Simulation summary

NaBe2(BO3)F2 (P21)
functional: r²SCAN
enthalpy of formation: -2.98 eV per atom

Cu2KS2 (Pnnm, no. 58)
functional: rev-vdW-DF2
enthalpy of formation: -0.56 eV per atom

Zn2Ca2Cs2Te7 (C2/m, no. 12)
functional: r2SCAN+rVV10
enthalpy of formation: -1.07 eV per atom

CuPt3As8 (R-3, no. 148)
functional: r²SCAN
enthalpy of formation: -0.39 eV per atom

calcium diazenide (I4/mmm, no. 139)
functional: r²SCAN
enthalpy of formation: -0.65 eV per atom

α-tin monosulfide (Pnma, no. 62)
functional: optB86b-vdW
enthalpy of formation: -0.54 eV per atom
measured: formation enthalpy -100 kJ/mol (298 K)

Rb4Na2O6 (Immm, no. 71)
functional: r²SCAN
enthalpy of formation: -1.08 eV per atom

BiCsSb (C2/m, no. 12)
functional: r2SCAN+rVV10
enthalpy of formation: -0.40 eV per atom

SnRu2Sc (Fm-3m, no. 225)
functional: r²SCAN
enthalpy of formation: -0.54 eV per atom

PSBr (Pbcm, no. 57)
functional: r2SCAN+D4
enthalpy of formation: -0.26 eV per atom

yttrium fluoroselenide (P-6m2, no. 187)
functional: HSE06
enthalpy of formation: -3.08 eV per atom

CoTiLiSi (F-43m, no. 216)
functional: r2SCAN+rVV10
enthalpy of formation: -0.59 eV per atom